Computed values

With HSE, we obtain for trigonal Ca$_{3}$Ag$_{2}$Zn$_{2}$Sb$_{4}$ (calcium silver zinc antimonide) (space group P$\bar{3}$m1) a theoretical E$_{g}$ (with SOC) of 0.00 eV.
Calculations on orthorhombic Mo-Ni-Ir compound Mo$_{2}$NiIr (space group Pmm2) with r²SCAN yield a theoretical E$_{g}$ (with SOC) of 0.00 eV.
With r²SCAN, we obtain for trigonal Th$_{2}$CH$_{2}$ (space group P$\bar{3}$m1) a theoretical E$_{g}$ (with SOC) of 0.00 eV.
Calculations on orthorhombic LaSc$_{2}$Te$_{4}$ (lanthanum scandium telluride) (space group Cmcm) with HSE yield a theoretical E$_{g}$ (with SOC) of 0.00 eV.
Calculations on monoclinic La-Ir-Ag compound La$_{8}$Ir$_{4}$Ag (space group C2/m) with r²SCAN yield a theoretical E$_{g}$ (with SOC) of 0.00 eV.
With r²SCAN, we obtain for rhombohedral Ir-Pd-Sn compound Ir$_{2}$PdSn$_{4}$ (space group R$\bar{3}$m) a theoretical E$_{g}$ (with SOC) of 0.00 eV.
With r²SCAN, we obtain for monoclinic La-Ir-Sn compound La$_{6}$Ir$_{3}$Sn (space group P2$_{1}$/m) a theoretical E$_{g}$ (with SOC) of 0.00 eV.
With HSE, we obtain for hexagonal Y-Ag-Pb compound YAgPb (space group P$\bar{6}$2m) a theoretical E$_{g}$ (with SOC) of 0.00 eV.
With r²SCAN, we obtain for Na4Np3VS8 (space group R-3m) a theoretical E$_{g}$ (with SOC) of 0.00 eV.
With r²SCAN+rVV10, we obtain for hexagonal LaPdSb (lanthanum palladium antimonide) (space group P6$_{3}$mc) a theoretical E$_{g}$ (with SOC) of 0.00 eV.
With HSE, we obtain for monoclinic SnSbP (space group Cm) a theoretical E$_{g}$ (with SOC) of 0.00 eV.
With r²SCAN, we obtain for monoclinic Ca-Pt-Zn-Sn compound Ca$_{2}$Pt$_{2}$ZnSn$_{3}$ (space group Cm) a theoretical E$_{g}$ (with SOC) of 0.00 eV.